DFT results

## wurtzite GaN [P63mc], Mn on Ga's site next to Sc on Ga's site, charge 0, spin 2, about Cs symmetry, nucleus: Ga with 4 N at 1.94 to 1.95 Å, 3.13 Å from the atom with the most spin, mean of 2 alike
DFT-HSE06 results
remark: the isotropic part lacks core polarization
isotropic ⁶⁹Ga hyperfine coupling a: 14.3 MHz
axial ⁶⁹Ga hyperfine coupling b (A∥ = a + 2b): 0.90 MHz